Q: What does r2SCAN on HSE06 geometries give for a titanium interstitial in Ge (at the measured lattice, charge +2, spin 1, about C3v symmetry) (remark: a mean over unlike nuclei or directions)?
A: The total net spin on germanium atoms is 0.56 electrons and the total net spin on titanium atoms is 1.44 electrons.